Computed values

RPBE gives Co at the Σ3 (111)[1-10] symmetric tilt grain boundary in fcc Rh (one solute atom per 0.75 nm²) (remark: only its sign in r2SCAN was checked against measurements) a ΔW_sep per solute atom (Rice-Wang), as-cleaved solute site, negative for embrittlement of 0.03 eV. DFT (PBEsol) predicts that Cl at the Σ13 symmetric tilt grain boundary of bcc Mo with boundary plane (431) and tilt axis [-111] (one solute atom per 1.01 nm²) (remark: only its sign in r2SCAN was checked against measurements) has a Rice-Wang change in work of separation per solute atom, solute at its most stable site on either fracture surface (negative if embrittling) of -4.49 eV.